Calculated properties

Task: estimate the AM05 result for Sn6Te2Se3 (C2) (remark: doubtful: it includes the strain energy of another functional's geometry).
Answer: ΔH_mix relative to Sn6Se5 (C2/m) and Sn6Te5 (C2/m) 2.576 meV per atom